Computed values

interstitial O near the SiO2/4H-SiC interfaces on both polar faces, interface 2, 4H-SiC(000-1) (C face) against a-SiO2, site 5.0 Å into the SiO2, nearest neighbours 2 Si for charge 0 and 2 Si for charge -2 / HSE (remark: one site in one model; its depth differs with its charge; this method missed its lab check) / transition level above valence band of 4H-SiC (0/-1): 2.02 eV / transition level below conduction band of 4H-SiC (0/-1): 1.11 eV / transition level above valence band of amorphous SiO2 (0/-1): 4.19 eV / transition level below conduction band of amorphous SiO2 (0/-1): 3.28 eV